Calculations on multilayer MoS$_2$ (layers: 5, stacking: AbA BcB AbA CaC AbA) (anion positions in capital letters, lowest atomic plane first) with HSE06 on r²SCAN+rVV10 geometries (remark: not checked against measurements) yield a calculated energy band gap of 1.48 eV. With r²SCAN+rVV10, we obtain for Ce-doped tetragonal ZrO$_2$ (P42/nmc) with 6.25% of the cation sites substituted (coherent with the (111) plane of the polar phase at -3% biaxial strain, in its own most stable orientation, one SQS supercell (Zr$_{30}$Ce$_2$O$_{64}$)) (remark: not checked against measurements; the tetragonal cell is distorted, and is tetragonal only on average) a calculated energy band gap (counting any defect levels) of 2.63 eV. With HSE06 on r²SCAN+rVV10 geometries, we obtain for polar orthorhombic (Pca21) ZrO$_2$ with Y on 6.25% of the cation sites and compensating vacancies on 1.56% of the O sites ((111) film, ε$_{xx}$ = ε$_{yy}$ = 0%, single SQS cell (Zr$_{30}$Y$_2$O$_{63}$), lowest unconstrained switching pathway found, 32 f.u. switched) a calculated energy band gap (at the transition state) of 5.24 eV. With HSE06 hybrid DFT, we obtain for wurtzite-structure AlN with 41.7% of its cation sites occupied by Sc (unstressed, disorder represented by a single Al$_{28}$Sc$_{20}$N$_{48}$ quasirandom cell) (remark: this method missed its lab check) a calculated energy band gap (counting any defect levels) of 4.48 eV. With DFT-LDA, we obtain for polar o-Hf$_{0.5}$Zr$_{0.5}$O$_2$ co-doped on the cation sublattice with Y (12.5%) and Ta (12.5%) (unstressed, disorder represented by a single Hf$_{12}$Zr$_{12}$Y$_4$Ta$_4$O$_{64}$ quasirandom cell) (remark: not checked against measurements) a calculated energy band gap (counting any defect levels) of 3.57 eV. With GGA-PBEsol, we obtain for polar orthorhombic (Pca21) HfO$_2$ with Sr on 3.12% of the cation sites and compensating vacancies on 1.56% of the O sites ((001) film, -2% biaxial strain, one Hf$_{31}$SrO$_{63}$ SQS) (remark: not checked against measurements) a calculated energy band gap (counting any defect levels) of 3.76 eV. With HSE06 on r²SCAN+rVV10 geometries, we obtain for O-deficient, N-doped monoclinic HfO$_2$ (P21/c), 3.12% of anion sites holding N and 1.56% of O sites empty for charge neutrality (Hf$_{32}$O$_{61}$N$_2$ periodic cell, no epitaxial constraint, relaxed lattice) (remark: not checked against measurements) a calculated energy band gap (counting any defect levels) of 5.04 eV. With GGA-PBEsol, we obtain for tetragonal (P42/nmc) Hf0.5Zr0.5O2 with Si on 6.25% of the cation sites (clamped to the polar phase's (111) plane at 0% biaxial strain, in its own lowest orientation, one quasi-random Hf15Zr15Si2O64 cell) (remark: not checked against measurements; the tetragonal cell is distorted, and is tetragonal only on average) a calculated energy band gap (counting any defect levels) of 4.03 eV. Calculations on Zn-Sn co-doped wurtzite GaN with 4.17% Zn and 4.17% Sn on the cation sites (unstressed, disorder represented by a single Ga$_{44}$Zn$_2$Sn$_2$N$_{48}$ quasirandom cell) with HSE06 hybrid DFT (remark: this method missed its lab check) yield a calculated energy band gap (counting any defect levels) of 2.83 eV. Calculations on tetragonal (P42/nmc) Hf0.5Zr0.5O2 with Sc on 12.5% of the cation sites and Nb on 12.5% of the cation sites (stress-free, one quasi-random Hf12Zr12Sc4Nb4O64 cell) with DFT-LDA (remark: not checked against measurements) yield a calculated energy band gap (counting any defect levels) of 3.16 eV. With DFT-LDA, we obtain for P42/nmc Hf$_{0.5}$Zr$_{0.5}$O$_2$ containing 12.5 cation% La, 6.25 cation% Ge and compensating vacancies on 3.12% of O sites (unstressed, disorder represented by a single Hf$_{13}$Zr$_{13}$La$_4$Ge$_2$O$_{62}$ quasirandom cell) (remark: not checked against measurements; the tetragonal cell is distorted, and is tetragonal only on average) a calculated energy band gap (counting any defect levels) of 3.83 eV. Calculations on a (100) superlattice of anatase TiO2 and ZrO2 (1 and 1 cation planes in turn, stress-free, space group P21/m) with HSE06 on r²SCAN+rVV10 geometries (remark: not checked against measurements) yield a calculated energy band gap of 4.21 eV. Calculations on polar o-Hf$_{0.5}$Zr$_{0.5}$O$_2$ co-doped on the cation sublattice with Gd (12.5%) and Ta (12.5%) (zero external stress, one special quasi-random Hf$_{12}$Zr$_{12}$Gd$_4$Ta$_4$O$_{64}$ cell, domain-wall-free switching with interchange of the spacer and polar layers) with HSE06 on r²SCAN+rVV10 geometries (remark: another path to the same state is lower; 4f levels left out) yield a calculated energy band gap (at the transition state) of 5.71 eV. With HSE06 on r²SCAN+rVV10 geometries, we obtain for zb-AlN:Cr with Cr on 25% of cation sites (unstressed, disorder represented by a single Al$_{36}$Cr$_{12}$N$_{48}$ quasirandom cell) (remark: this method missed its lab check; an electronic state is unsure; a structure has almost no gap, so the k-mesh may be too coarse) a calculated energy band gap (counting any defect levels) of 0.93 eV. With HSE06 hybrid DFT, we obtain for Ce-doped tetragonal Hf$_{0.5}$Zr$_{0.5}$O$_2$ (P42/nmc) with 6.25% of the cation sites substituted (unstressed, disorder represented by a single Hf$_{15}$Zr$_{15}$Ce$_2$O$_{64}$ quasirandom cell) (remark: not checked against measurements) a calculated energy band gap (counting any defect levels) of 4.39 eV. With HSE06 on r²SCAN+rVV10 geometries, we obtain for perovskite BaTiO3 with 1 Al for Ti and 1 F for O in 8 formula units (lowest arrangement found, stress-free, space group Cm) (remark: not checked against measurements) a calculated energy band gap of 3.36 eV. With HSE06 on r²SCAN+rVV10 geometries, we obtain for antipolar orthorhombic (Pbca) ZrO2 with Si on 18.8% of the cation sites (stress-free, one quasi-random Zr26Si6O64 cell) (remark: not checked against measurements) a calculated energy band gap (counting any defect levels) of 5.06 eV. Calculations on Ge-substituted Pca2₁ ZrO$_2$, 6.25% of cation sites (coherent with the (111) plane of the polar phase at +1% biaxial strain, in its own most stable orientation, one SQS supercell (Zr$_{30}$Ge$_2$O$_{64}$)) with HSE06 on r²SCAN+rVV10 geometries (remark: not checked against measurements) yield a calculated energy band gap (counting any defect levels) of 5.47 eV. Calculations on perovskite SrTiO$_3$ with 1 Ti replaced by Hf in a supercell of 4 formula units (fully relaxed, space group P1) with HSE06 on r²SCAN+rVV10 geometries (remark: not checked against measurements; its symmetry isn't settled) yield a calculated energy band gap of 3.64 eV. Calculations on ZrO$_2$ with the monoclinic P21/c structure, Ba acceptors on 3.12% of the cation sublattice, O-site vacancies (1.56%) providing charge compensation (coherent with the (111) plane of the polar phase at +3% biaxial strain, in its own most stable orientation, one SQS supercell (Zr$_{31}$BaO$_{63}$)) with GGA-PBEsol (remark: not checked against measurements) yield a calculated energy band gap (counting any defect levels) of 3.70 eV. Calculations on RP-phase Sr$_2$TiO$_4$ ((001) epilayer with +0.5% biaxial strain, sp. gr. I4/mmm) with HSE06 on r²SCAN+rVV10 geometries (remark: not checked against measurements) yield a calculated energy band gap of 3.52 eV. Calculations on layered hexagonal phase of Al$_{0.67}$Sc$_{0.33}$N with a lanthanum cation fraction of 8.33%, constrained to stay flat (on a wurtzite-phase (0001) template at +3% epitaxial strain, single quasirandom Al$_{28}$Sc$_{16}$La$_4$N$_{48}$ supercell) with HSE06 on r²SCAN+rVV10 geometries (remark: this method missed its lab check) yield a calculated energy band gap (counting any defect levels) of 2.16 eV. Calculations on monolayer WSSe (S-W-Se from bottom to top) on monolayer WSe$_2$ with AbA CbC stacking (stacking listed bottom to top, anions in uppercase, layers strained to a common in-plane lattice constant) with optB86b-vdW (remark: not checked against measurements) yield a calculated energy band gap of 0.97 eV. With HSE06 on r²SCAN+rVV10 geometries, we obtain for a stack of MoS2, MoS2 and WS2 (bottom to top) in AbA CaC BcB stacking (sites lettered from the bottom, anions in capitals, strained to a common lattice) (remark: not checked against measurements) a calculated energy band gap of 1.55 eV.